compound, space group, functional, electron effective mass in the ab plane [mₑ], c-axis electron effective mass [mₑ]
Ca₃MnN₃, "P6₃/m, hexagonal", r2SCAN, 2.6, 1.9